Simulation summary

| crystal | system | theory | remark | result |
|---|---|---|---|---|
| process SiF$_{3}$(SiH$_{3}$) + H$_{2}$O$_{2}$ → SiF$_{3}$(OSiH$_{3}$) + H$_{2}$O in the aqueous phase | in pure water, 1 M undissociated molecules, continuum solvation only | ωB97M-V/C-PCM//B3LYP-D4 | checked against only a few measurements | Gibbs free energy of reaction at 25 °C -536.7 kJ/mol |
| process H$_{2}$O$_{2}$ + SiH(OH)$_{2}$(GeH$_{3}$) → H$_{2}$O + SiH(OH)$_{2}$(OGeH$_{3}$) in the aqueous phase | in pure water, 1 M undissociated molecules, continuum solvation only | LC-ωPBE-D3(BJ)/SMD//B3LYP-D4 | checked against only a few measurements | Gibbs free energy of reaction at 25 °C -467.4 kJ/mol |
| the aqueous reaction HCl + Ge(OH)2(SiH3)2 → GeCl(OH)2(SiH3) + SiH4 | undissociated molecules at 1 mol/L in pure water, no explicit solvent | DLPNO-CCSD(T)/CBS//B3LYP-D4 plus ωB97M-V/SMD solvation | checked against only a few measurements | Gibbs free energy of reaction at 25 °C -74.4 kJ/mol |
| process HBr + InCl$_{2}$(NH$_{2}$)(H$_{2}$O) → NH$_{3}$ + InBrCl$_{2}$(H$_{2}$O) in the aqueous phase | in pure water, 1 M undissociated molecules, continuum solvation only | ωB97M-V/SMD//B3LYP-D4 | checked against only a few measurements | Gibbs free energy of reaction at 25 °C -51.7 kJ/mol; ΔE$_{elec}$ of reaction -59.6 kJ/mol |
| reaction of Si(OH)$_{3}$(OB(OH)$_{2}$) with HCl in water to yield BCl(OH)$_{2}$ and Si(OH)$_{4}$ | in pure water, 1 M undissociated molecules, continuum solvation only | LC-ωPBE-D3(BJ)/SMD//B3LYP-D4 | checked against only a few measurements | Gibbs free energy of reaction at 25 °C 24.6 kJ/mol |
| formation of [Si(OH)$_{3}$(OSiH$_{2}$BH$_{3}$)]⁻ and CH$_{3}$COOH from [Si(OH)$_{3}$(SiH$_{2}$BH$_{3}$)]⁻ and CH$_{3}$C(O)OOH in aqueous solution | in pure water, 1 M undissociated molecules, continuum solvation only | r2SCAN-D4/SMD//B3LYP-D4 | checked against only a few measurements | Gibbs free energy of reaction at 25 °C -530.3 kJ/mol |
| the aqueous reaction H3PO4 + SiF(OH)3 → HF + Si(OH)3(OP(O)(OH)2) | undissociated molecules at 1 mol/L in pure water, no explicit solvent | r2SCAN-D4/SMD//B3LYP-D4 | checked against only a few measurements; the continuum hydrates HF too weakly | Gibbs free energy of reaction at 25 °C 44.6 kJ/mol |
| H$_{2}$O$_{2}$ + Zn(OH)(OZn(OH)(H$_{2}$O)$_{2}$)(H$_{2}$O)$_{2}$ = Zn(OH)(OOH)(H$_{2}$O)$_{2}$ + Zn(OH)$_{2}$(H$_{2}$O)$_{2}$ (aqueous, left to right) | in pure water, 1 M undissociated molecules, continuum solvation only | ωB97M-V/SMD//B3LYP-D4 | checked against only a few measurements | Gibbs free energy of reaction at 25 °C 54.6 kJ/mol; ΔE$_{elec}$ of reaction 77.5 kJ/mol |
| the aqueous reaction HCl + GeF3(OSiH3) → SiH3(OH) + GeF3Cl | undissociated molecules at 1 mol/L in pure water, no explicit solvent | DLPNO-CCSD(T)/CBS//B3LYP-D4 plus ωB97M-V/SMD solvation | checked against only a few measurements | Gibbs free energy of reaction at 25 °C -13.7 kJ/mol |
| the aqueous reaction Si(NH2)3(NHCH3) + H3PO4 → CH3(NH2) + Si(NH2)3(OP(O)(OH)2) | undissociated molecules at 1 mol/L in pure water, no explicit solvent | PBE0-D3(BJ)/SMD//B3LYP-D4 | checked against only a few measurements | Gibbs free energy of reaction at 25 °C -94.1 kJ/mol |
| the aqueous reaction H2O2 + SiHF2(OH) → H2O + SiF2(OH)2 | undissociated molecules at 1 mol/L in pure water, no explicit solvent | ωB97M-V/C-PCM//B3LYP-D4 | checked against only a few measurements | Gibbs free energy of reaction at 25 °C -441.3 kJ/mol |
| the aqueous reaction Si(CH3)(OSiH3)3 + HCl → SiCl(CH3)(OSiH3)2 + SiH3(OH) | undissociated molecules at 1 mol/L in pure water, no explicit solvent | LC-ωPBE-D3(BJ)/SMD//B3LYP-D4 | checked against only a few measurements | Gibbs free energy of reaction at 25 °C 10.3 kJ/mol |
| process H$_{2}$O + SiH$_{4}$ → SiH$_{3}$(OH) + H$_{2}$ in the aqueous phase | in pure water, 1 M undissociated molecules, continuum solvation only | ωB97M-V/SMD//B3LYP-D4 | checked against only a few measurements | Gibbs free energy of reaction at 25 °C -55.1 kJ/mol; ΔE$_{elec}$ of reaction -43.2 kJ/mol |
| the aqueous reaction HF + SiH(SiH3)(OSiH3)2 → SiHF(OSiH3)2 + SiH4 | undissociated molecules at 1 mol/L in pure water, no explicit solvent | DLPNO-CCSD(T)/CBS//B3LYP-D4 plus ωB97M-V/SMD solvation | checked against only a few measurements; the continuum hydrates HF too weakly | Gibbs free energy of reaction at 25 °C -162.9 kJ/mol |
| process CH$_{3}$C(O)OOH + SiF$_{3}$(SiH$_{3}$) → CH$_{3}$COOH + SiF$_{3}$(OSiH$_{3}$) in the aqueous phase | in pure water, 1 M undissociated molecules, continuum solvation only | ωB97M-V/SMD//B3LYP-D4 | checked against only a few measurements | Gibbs free energy of reaction at 25 °C -537.2 kJ/mol; ΔE$_{elec}$ of reaction -546.3 kJ/mol |
| aqueous reaction H7FO12Si8 (SMILES F[Si]12O[SiH]3O[SiH]4O[SiH]5O[SiH](O3)O[SiH](O[SiH](O5)O[SiH](O4)O1)O2) + H3PO4 → H10FO16PSi8 (SMILES O=P(O)(O)O[Si]1(F)O[SiH]2O[SiH]3O[SiH](O)O[SiH]4O[SiH](O3)O[SiH](O2)O[SiH](O4)O1) | in pure water, 1 M undissociated molecules, continuum solvation only | LC-ωPBE-D3(BJ)/SMD//B3LYP-D4 | checked against only a few measurements | Gibbs free energy of reaction at 25 °C 27.1 kJ/mol |
| process H$_{2}$O + SiF$_{2}$(OH)$_{2}$ → HF + SiF(OH)$_{3}$ in the aqueous phase | in pure water, 1 M undissociated molecules, continuum solvation only | PBE0-D3(BJ)/SMD//B3LYP-D4 | checked against only a few measurements; the continuum hydrates HF too weakly | Gibbs free energy of reaction at 25 °C 27.6 kJ/mol |
| process H$_{2}$O$_{2}$ + SiH(OH)(SiH$_{3}$)(SnH$_{3}$) → H$_{2}$O + Si(OH)$_{2}$(SiH$_{3}$)(SnH$_{3}$) in the aqueous phase | in pure water, 1 M undissociated molecules, continuum solvation only | r2SCAN-D4/SMD//B3LYP-D4 | checked against only a few measurements | Gibbs free energy of reaction at 25 °C -426.5 kJ/mol |
| process H$_{2}$O + SiH(OH)$_{2}$(NHSiH$_{3}$) → SiH$_{3}$(NH$_{2}$) + SiH(OH)$_{3}$ in the aqueous phase | in pure water, 1 M undissociated molecules, continuum solvation only | ωB97M-V/C-PCM//B3LYP-D4 | checked against only a few measurements | Gibbs free energy of reaction at 25 °C -41.7 kJ/mol |
| solution-phase reaction HF + Si(OSiH$_{3}$)$_{3}$(OP(O)(OH)$_{2}$) = SiF(OSiH$_{3}$)$_{2}$(OP(O)(OH)$_{2}$) + SiH$_{3}$(OH) (forward direction, solvent: water) | in pure water, 1 M undissociated molecules, continuum solvation only | r2SCAN-D4/SMD//B3LYP-D4 | checked against only a few measurements; the continuum hydrates HF too weakly | Gibbs free energy of reaction at 25 °C -27.0 kJ/mol |
| process H$_{2}$O$_{2}$ + SiH$_{2}$(SiH$_{3}$)$_{2}$ → SiH$_{2}$(OOH)(SiH$_{3}$) + SiH$_{4}$ in the aqueous phase | in pure water, 1 M undissociated molecules, continuum solvation only | r2SCAN-D4/SMD//B3LYP-D4 | checked against only a few measurements | Gibbs free energy of reaction at 25 °C -50.4 kJ/mol |
| the aqueous reaction H2O2 + Si(OH)3(NHSiH3) → SiH3(NH2) + Si(OH)3(OOH) | undissociated molecules at 1 mol/L in pure water, no explicit solvent | LC-ωPBE-D3(BJ)/SMD//B3LYP-D4 | checked against only a few measurements | Gibbs free energy of reaction at 25 °C -7.4 kJ/mol |
| process CH$_{3}$C(O)OOH + GeF$_{2}$(GeH$_{3}$)$_{2}$ → CH$_{3}$COOH + GeF$_{2}$(GeH$_{3}$)(OGeH$_{3}$) in the aqueous phase | in pure water, 1 M undissociated molecules, continuum solvation only | ωB97M-V/C-PCM//B3LYP-D4 | checked against only a few measurements | Gibbs free energy of reaction at 25 °C -372.8 kJ/mol |
| process HF + SiHCl(SiH$_{3}$)$_{2}$ → HCl + SiHF(SiH$_{3}$)$_{2}$ in the aqueous phase | in pure water, 1 M undissociated molecules, continuum solvation only | DLPNO-CCSD(T)/CBS//B3LYP-D4 plus ωB97M-V/SMD solvation | checked against only a few measurements; the continuum hydrates HF too weakly | Gibbs free energy of reaction at 25 °C -13.3 kJ/mol |